Simulation summary

Crystal & Space group & Case & Functional & Remark & Result \\
\hline
gas-phase reaction Ir(hfac)(CO)2 → Ir(hfac)(CO) + CO & - & hfac: hexafluoroacetylacetonate & ωB97M-V//PBE0-D3(BJ) & not checked against measurements & reaction enthalpy at 298 K 275.7 kJ/mol \\
CH3I adsorbed on Mo(110) & - & - & rev-vdW-DF2 & this method missed its lab check & adsorption energy (negative if bound) -1.29 eV; formation energy (against CH4(g), HI(g) and H2(g)) -0.64 eV \\
La-doped polar orthorhombic Hf0.5Zr0.5O2 (Pca2₁) with La on 6.25% of cation sites and charge-compensating vacancies on 1.56% of O sites & - & ε_xx = ε_yy = +2% referred to the polar phase's (001) plane, this phase's own lowest-energy orientation, one SQS realization, Hf15Zr15La2O63 & r2SCAN+rVV10 & - & volume per cation site 34.87 Å³; mean in-plane stress (positive if tensile) 5.3 GPa \\
methyl-functionalized amorphous SiO2 (model of SiOCH) with 2.8 Si-CH3/nm² and 1.4 OH/nm² & - & reaction PhPO3H2 → C6H6O3P* + H* (by O-H scission, opening one of the surface's Si-O bonds; PhPO3H2 = phenylphosphonic acid), A = 1.45 nm² per cell & ωB97M-V//r2SCAN+rVV10 & r2SCAN+rVV10 missed its lab check on barriers; a lower path may exist; one patch of a glass that a learned potential made; the slab may have a lower form & activation barrier (from the adsorbed state) 1.72 eV; transition-state energy (relative to the separated reactants) 0.26 eV \\
two-atom system of uncharged Al and Co in free space & - & in the lowest electronic state located & scalar-relativistic r2SCAN & - & highest occupied orbital energy (0.15 Å apart) -4.17 eV; highest occupied orbital energy (0.2 Å apart) -4.17 eV; highest occupied orbital energy (0.25 Å apart) -2.95 eV; highest occupied orbital energy (0.3 Å apart) -5.67 eV; highest occupied orbital energy (0.35 Å apart) -5.50 eV; highest occupied orbital energy (0.4 Å apart) -5.18 eV \\
O-site Cl dopant in amorphous InGaZnO (In/Ga/Zn = 2/3/1) & - & in place of an O atom that had two Ga neighbors at 1.85 and 2.02 Å and one In neighbor at 2.09 Å & HSE06 & a learned potential made the glass; not checked against measurements; one site in one model & transition level below conduction band (+1/-1) -1.21 eV \\
diffusion of the Co vacancy in bulk fluorite CoSi2 & - & - & r2SCAN & not checked against measurements & migration barrier 2.63 eV \\
titanium disilicide & Fddd & Pt diffusion via vacancies, substitutional on the Si site, paired with V_Si, lattice parameters a < b < c & r2SCAN & not checked against measurements; an upper bound; activation energies built on it missed their lab check & migration barrier (along [1-10]) 1.27 eV; upper bound on the migration barrier (in all three dimensions) 1.34 eV; top of the highest hop in which the guest moves (above the lowest guest-vacancy pair) 0.85 eV \\
elemental silicon & - & nearest-neighbor Ge_Si–S_Si pair, charge 0, atom: S with 3 Si at 2.36 to 2.39 Å and 1 Ge at 2.77 Å, part of the defect & HSE06 ΔSCF on r2SCAN geometries & such values missed their lab check, which had only other elements; one k-point can split like atoms by about 0.3 eV; less sure, as charge may have moved towards the hole & core-level S 2p binding-energy shift (relative to S on Si's site at charge 0) -0.08 eV \\
bare tungsten(110) & - & reaction Mo(CO)6 → Mo(CO)6* (between the inhibitors) at a full inhibitor layer of isopropanol (bound by iPrOH → C3H7O* + ½ H2; 4.0 per nm²), lateral cell area 1.48 nm², under 10 Pa of gas & transition-state theory on r2SCAN+rVV10 & not checked against measurements; from a constrained structure, not a true saddle; the inhibitors move aside, over an unknown barrier; the top may be a constrained point on the way into the layer; with estimated vibrations & Arrhenius activation energy of the reaction from the adsorbed state (250 °C) 1.13 eV; log10 of the prefactor of the reaction from the adsorbed state in s⁻¹ (250 °C) 10.4; log10 of the rate constant of the reaction from the adsorbed state in s⁻¹ (250 °C) -0.5; log10 of the reverse rate constant in s⁻¹ (250 °C) -24.2; log10 of the reaction probability per collision (250 °C) -13.7 \\
IGZO & R3m & Fe_Ga & DD-RSH-CAM & this method missed its lab check on levels & emission width at 300 K (electron capture at charge +1) 0.76 eV \\
adsorbed Ru monomer on a pseudomorphic Cu double layer on Rh(111) & - & - & transition-state theory on RPBE & not checked against measurements; the search for paths was incomplete; the added element's arrangement is assumed; the prefactor is assumed, and may be tenfold off & rate per path of exchange with a surface atom (25 °C) 150000 s⁻¹; rate per path of exchange with a surface atom (100 °C) 6.5e+06 s⁻¹; rate per path of exchange with a surface atom (250 °C) 5e+08 s⁻¹; rate per path of exchange with a surface atom (400 °C) 6e+09 s⁻¹ \\